Computed values

When the vacancy-Hf pair (VN–HfAl) in aluminum nitride (charge +1, spin 1/2, about Cs symmetry, nucleus: Al with 4 N at 1.87 to 1.90 Å, 3.28 Å from the atom with the most spin, mean of 2 alike) is calculated with PBEsol on HSE06 geometries (remark: the isotropic part lacks core polarization), the isotropic component of the aluminum-27 hyperfine interaction is 11.7 MHz and the ²⁷Al anisotropic hyperfine constant b (A∥ = a + 2b) is 0.92 MHz.